C6N6O3 (P63/m), at 1 GPa
functional: HSE06+D3(BJ)
remark: without LO-TO splitting
highest optical phonon frequency at Γ: 2338 1/cm

Ti2WPt (Fm-3m)
functional: r2SCAN
electron-phonon resistivity at 300 K: 14.4 μΩ cm

BaLu2O4 (Fd-3m)
functional: r²SCAN+D3(BJ)-ATM
remark: without LO-TO splitting
highest optical phonon frequency at Γ: 597 1/cm

Ga4PAs2Sb (I-4), -1% uniaxial strain along [110]
functional: SevenNet-0 (machine-learned potential)
V/N: 24.1 A^3/atom

Na3AgAu2F6 (C2/m)
functional: PBEsol
V/N: 14.9 A^3/atom

InVO4 (Cmcm), +0.75% biaxial strain in the (100) plane
functional: PET-MAD-S 1.6+D3(BJ) (machine-learned potential)
energy relative to the unstrained structure: 0.558 meV/atom
⟨σ∥⟩ (tension positive): 0.896 GPa

Sn8S3Se4Te (No. 160)
functional: r2SCAN
remark: doubtful: the gap is so narrow that the bands may be inverted
hole conductivity effective mass (directional harmonic mean): 0.226 mₑ

YAg2In (Fm-3m)
functional: SevenNet-l3i5 (machine-learned potential)
formation energy: -0.39 eV per atom